DFT results

a free-standing (011) film of 5 cation layers cut from non-polar orthorhombic (Pbcn) ZrO2, indexed on a 5.0 × 5.6 × 5.2 Å cell, bare | one-shot HSE06 on r²SCAN+rVV10 orbitals and geometries (remark: not checked against measurements; the Pbcn crystal isn't quite a minimum; it may have no barrier to the lower form; only metastable; the k-mesh can miss a band edge) | ionisation energy (mean of both faces): 7.39 eV | electron affinity (mean of both faces): 1.66 eV | calculated band gap (counting any surface states): 5.73 eV
unsupported (101) nanosheet comprising 8 cationic layers of orthorhombic Pca21-HfO2, c-axis polarization, 36 Å² cell, 1 H2O added to each surface, 1 H⁺ relocated from the positively poled to the negatively poled surface | r²SCAN+rVV10 (remark: the same calculation in HSE06 missed its lab check; sensitive to the arrangement of H; the k-mesh can miss a band edge) | ionisation energy (from the bulk band edge, polarization's positive face): 6.37 eV | ionisation energy (from the bulk band edge, polarization's negative face): 6.63 eV
slab model of the antipolar orthorhombic Pbca Hf0.5Zr0.5O2 (210) surface (free-standing, 3 cation layers), Miller indices referred to a 10.0 × 5.2 × 5.1 Å cell, alternating Hf and Zr planes, clean surface | r²SCAN+rVV10 (remark: the same calculation in HSE06 missed its lab check; it may have no barrier to the lower form; only metastable; the k-mesh can miss a band edge) | ionisation energy (from the bulk band edge, mean of both faces): 6.14 eV